* GaZn2LiO4 (space group #121), Cu_Zn, 1 out of 8: DFT-HSE06 total spin magnetic moment of the cell 1 μB